First-principles data

The (11-20) surface plane of thallium chromium osmium oxide TlCrOsO6 in P312, #149 (t_film = 5.1 Å) was studied in r²SCAN, where its CBM depth below vacuum equals 4.80 eV.

Within GGA-PBEsol, the (10-10) surface of MgIn2P2 in P63/mmc (10.2 Å film) is found to have a surface energy per unit area of 1.17 J m⁻².

Within GGA-PBEsol, O_i[0] in AgCu6In intermetallic in P-6m2, #187 (simulation box of 24 atoms) is found to have a density of states within about 0.4 eV of the Fermi energy of 0.276 states/eV per atom.

The (1 0 1) surface plane of Sc5MnCu4 intermetallic in P4/mmm, #123 (t_film = 12.5 Å) was studied in GGA-PBEsol, where its density of states within about 0.2 eV of the Fermi energy equals 0.913 states/eV per atom, its spin polarization near E_F equals -11.25 % and its largest atomic spin magnetic moment equals 2.487 Bohr magnetons.